Computed values

| formula | system | functional | remark | infrared intensity I⊥ (per cell, field perpendicular to the surface plane) [km/mol] |
|---|---|---|---|---|
| alpha-cristobalite SiO2 (101) surface carrying 4.9 × 10¹⁴ single silanols/cm² | band of the torsion of OH bonded to Si (one mode per cell) at the reacting site after the step O-HfCl3* + iPrOH → O-HfCl2(OiPr)* + HCl (earlier: HfCl4 binds at O-H and loses Cl as HCl), 1.6 nm² cell | r2SCAN+rVV10 | not checked against measurements; the product may have lower forms | 2.8 |